Computed values

WTa8 (I4/mmm) | DFT-r2SCAN | single-axis rms displacement u_rms (Ta, 0 K): 0.029 angstrom | single-axis rms displacement u_rms (W, 0 K): 0.027 angstrom
Ga4SnSb2Se (I-42m) | r2SCAN+rVV10 | single-axis rms displacement u_rms (Ga, 0 K): 0.046 angstrom | single-axis rms displacement u_rms (Sn, 0 K): 0.040 angstrom | single-axis rms displacement u_rms (Sb, 0 K): 0.039 angstrom | single-axis rms displacement u_rms (Se, 0 K): 0.043 angstrom
Ca8N4S (F-43m) | DFT-r2SCAN | single-axis rms displacement u_rms (Ca, 0 K): 0.051 angstrom | single-axis rms displacement u_rms (N, 0 K): 0.064 angstrom | single-axis rms displacement u_rms (S, 0 K): 0.058 angstrom
LaSO4Cl (P21/c) | DFT-r2SCAN | single-axis rms displacement u_rms (La, 0 K): 0.037 angstrom | single-axis rms displacement u_rms (S, 0 K): 0.042 angstrom | single-axis rms displacement u_rms (Cl, 0 K): 0.055 angstrom | single-axis rms displacement u_rms (O, 0 K): 0.065 angstrom
Hg2As3Br (C2/c) | r2SCAN+rVV10 | single-axis rms displacement u_rms (Hg, 0 K): 0.042 angstrom | single-axis rms displacement u_rms (As, 0 K): 0.042 angstrom | single-axis rms displacement u_rms (Br, 0 K): 0.055 angstrom
ordered MgSe0.2S0.8 (I4/mmm) | DFT-r2SCAN | single-axis rms displacement u_rms (Mg, 0 K): 0.060 angstrom | single-axis rms displacement u_rms (Se, 0 K): 0.041 angstrom | single-axis rms displacement u_rms (S, 0 K): 0.051 angstrom
Al2Sc6O (Fm-3m) | DFT-r2SCAN | single-axis rms displacement u_rms (Sc, 0 K): 0.049 angstrom | single-axis rms displacement u_rms (Al, 0 K): 0.054 angstrom | single-axis rms displacement u_rms (O, 0 K): 0.057 angstrom
La2SF4 (R-3m) | DFT-r2SCAN | single-axis rms displacement u_rms (La, 0 K): 0.034 angstrom | single-axis rms displacement u_rms (S, 0 K): 0.054 angstrom | single-axis rms displacement u_rms (F, 0 K): 0.064 angstrom